- thallium indium sulfide-III, (11-20)-oriented surface, 5.7 Å thick film: LDA ionization energy 4.9 eV
- Fe2CoPd (P4/mmm, No. 123), (110)-oriented surface, 5.8 Å thick film: LDA work function 4.9 eV